Simulation summary

* clean Cu(111), reaction Ru(PhEt)(Et-chd) → Ru(Et-chd)* + PhEt* (Ru(PhEt)(Et-chd) = (1-ethyl-1,4-cyclohexadiene)(ethylbenzene)ruthenium) at a full inhibitor layer of butanethiol (bound by BuSH → C4H9S* + ½ H2; 6.1 per nm²), less one molecule per cell,, in-plane cell area 1.48 nm², pressure of the gas 10 Pa: transition-state theory on r²SCAN+rVV10 (remark: not checked against measurements; a surface atom is drawn up, over an unknown barrier; from a constrained structure, not a true saddle; the inhibitors move aside, over an unknown barrier; with estimated vibrations) lg(A/s⁻¹) for the forward reaction of the adsorbed reactant, T = 250 °C 14.0, log10 of the rate constant from the adsorbed state in s⁻¹ at 250 °C -21.9
* a-HfO2 with an OH site density of 6.7 sites/nm², reaction O-H* + Hf(NMe2)4 → O-Hf(NMe2)3* + HNMe2 (Hf(NMe2)4 = tetrakis(dimethylamido)hafnium) at a full inhibitor layer of 1-octanethiol (bound by OctSH + OH* → C8H17S* + H2O; 4.2 per nm²), less one molecule per cell,, in-plane cell area 1.19 nm², pressure of the gas 10 Pa: transition-state theory on r²SCAN+rVV10 (remark: not checked against measurements; an unconfirmed saddle; one patch of a glass that a learned potential made; with estimated vibrations) lg(A/s⁻¹) for the forward reaction of the adsorbed reactant, T = 250 °C 9.9, log10 of the rate constant from the adsorbed state in s⁻¹ at 250 °C -6.7
* clean Ru(10-10), reaction Ru(EtCp)2 → Ru(EtCp)* + EtCp* (Ru(EtCp)2 = bis(ethylcyclopentadienyl)ruthenium), in-plane cell area 0.92 nm², pressure of the gas 10 Pa: transition-state theory on r²SCAN+rVV10 (remark: this method missed its lab check on sticking probabilities; a higher saddle may lie on the way; crowded by its periodic images; its electronic state is in doubt; r2SCAN+rVV10's magnetism here may be an artefact; the adsorbed molecule has a nearly broken bond; the saddle may be that of another motion; with estimated vibrations) lg(A/s⁻¹) for the forward reaction of the adsorbed reactant, T = 250 °C 13.2, log10 of the rate constant from the adsorbed state in s⁻¹ at 250 °C 6.3
* amorphous SiO2 with 4.1 OH per nm², reaction O-H* + Mo(MeCp)(CO)2(NO) → O-Mo(CO)2(NO)* + MeCpH (Mo(MeCp)(CO)2(NO) = dicarbonyl(methylcyclopentadienyl)(nitrosyl)molybdenum) at a full inhibitor layer of acetic acid (bound by AcOH + OH* → C2H3O2* + H2O; 3.4 per nm²), 1.45 nm² cell, gas at 10 Pa: transition-state theory on r²SCAN+rVV10 (remark: not checked against measurements; one patch of a glass that a learned potential made; the slab has a lower form; with estimated vibrations) lg(A/s⁻¹) for the forward reaction of the adsorbed reactant, T = 250 °C 12.8, log10 of the rate constant from the adsorbed state in s⁻¹ at 250 °C -10.2
* TiN(100) (clean surface), reaction [C6H6N]* + CCTBA → [C6H6N]Co2(CO)5(C6H10)* + CO (CCTBA = dicobalt hexacarbonyl tert-butylacetylene) at a full inhibitor layer of aniline (bound by aniline → C6H6N* + ½ H2; 4.5 per nm²), in-plane cell area 1.78 nm², pressure of the gas 10 Pa: transition-state theory on r²SCAN+rVV10 (remark: not checked against measurements; from a constrained structure, not a true saddle; with estimated vibrations) lg(A/s⁻¹) for the forward reaction of the adsorbed reactant, T = 250 °C 12.9, log10 of the rate constant from the adsorbed state in s⁻¹ at 250 °C -43.1
* bare W(110), reaction [C6H5N]H* + Ta(NtBu)(NMe2)3 → [C6H5N]Ta(NtBu)(NMe2)2* + HNMe2 (Ta(NtBu)(NMe2)3 = (tert-butylimido)tris(dimethylamido)tantalum) at a full inhibitor layer of aniline (bound by aniline → C6H6N* + ½ H2; 2.7 per nm²), 1.48 nm² cell, gas at 10 Pa: transition-state theory on r²SCAN+rVV10 (remark: not checked against measurements; with estimated vibrations) lg(A/s⁻¹) for the forward reaction of the adsorbed reactant, T = 250 °C 9.1, log10 of the rate constant from the adsorbed state in s⁻¹ at 250 °C -2.9